1. Fe6NO [R-3, rhombohedral]: PBEsol (remark: without LO-TO splitting) highest-frequency Γ mode without LO–TO splitting 578 cm-1
2. C6H16ClN [P31c, trigonal], pressurized to 1 GPa: CHGNet 0.3.0+D3(BJ) (machine-learned potential) (remark: without LO-TO splitting) highest-frequency Γ mode without LO–TO splitting 2994 cm-1
3. Ni2PtTi [P4/mmm, tetragonal]: PET-OMat-S (machine-learned potential) (remark: without LO-TO splitting) highest-frequency Γ mode without LO–TO splitting 232 cm-1
4. CdPb5S3Te3 [P3m1, trigonal]: SevenNet-l3i5 (machine-learned potential) (remark: without LO-TO splitting) highest-frequency Γ mode without LO–TO splitting 213 cm-1
5. C12H4Br4O2 [P21/c, monoclinic]: HSE06+D3(BJ) (remark: without LO-TO splitting) highest-frequency Γ mode without LO–TO splitting 3246 cm-1
6. AgPdPtZn [I4/mmm, tetragonal]: PET-OMAD-S (machine-learned potential) (remark: without LO-TO splitting) highest-frequency Γ mode without LO–TO splitting 220 cm-1
7. C8Si5Ta3 [P3m1, trigonal]: SevenNet-l3i5 (machine-learned potential) (remark: without LO-TO splitting) highest-frequency Γ mode without LO–TO splitting 818 cm-1
8. C5Hf4Ta [I4/m, tetragonal]: PET-OMat-S (machine-learned potential) (remark: without LO-TO splitting) highest-frequency Γ mode without LO–TO splitting 629 cm-1
9. C2CrMo3N2 [P3m1, trigonal]: MACE-MPA-0 (machine-learned potential) (remark: without LO-TO splitting) highest-frequency Γ mode without LO–TO splitting 661 cm-1
10. Fe2GeHf [Fm-3m, cubic]: vdW-DF (remark: without LO-TO splitting) highest-frequency Γ mode without LO–TO splitting 265 cm-1
11. Cs6TaNbS8 [P-43m]: PBEsol (remark: without LO-TO splitting) highest-frequency Γ mode without LO–TO splitting 423 cm-1
12. AuCuPd4Sn2 [Pmmm, orthorhombic]: PET-OMat-S (machine-learned potential) (remark: without LO-TO splitting) highest-frequency Γ mode without LO–TO splitting 184 cm-1
13. LuFeSi [Cmcm]: r2SCAN (remark: doubtful: it relaxed to a cell whose proportions differ from the given one's by over 8%; without LO-TO splitting) highest-frequency Γ mode without LO–TO splitting 360 cm-1
14. Fe2Mn5Ni7 [P4/mmm, tetragonal]: PBEsol (remark: without LO-TO splitting) highest-frequency Γ mode without LO–TO splitting 287 cm-1
15. Co8Ni [I4/mmm, tetragonal]: MACE-MPA-0 (machine-learned potential) (remark: without LO-TO splitting) highest-frequency Γ mode without LO–TO splitting 233 cm-1
16. Co4NiS8V [R3m, rhombohedral]: PBEsol (remark: without LO-TO splitting) highest-frequency Γ mode without LO–TO splitting 536 cm-1